A Ga atom (with a share of the trapped electrons; neighbours O at 1.84, 1.96 and 1.99 Å; nearest metal Ga at 2.46 Å; 3.64 Å from the defect) at interstitial H (charge -1; as a hydroxyl; nearest metals Zn at 2.6 Å, In at 2.6 Å, In at 2.7 Å, Ga at 3.0 Å and In at 3.4 Å) in amorphous phase of InGaZnO₄ (270 K/ps quench) was studied in LAK ΔSCF on r²SCAN geometries (remark: not checked against measurements; a learned potential made the glass; metals trap two of the electrons, and in HSE06 such forms are almost never as stable as charge +1; without the cell's charged background, about 0.2 eV higher per unit of positive charge), where its ΔE_B(Ga 2p) with respect to the pristine-film Ga average equals 0.04 eV.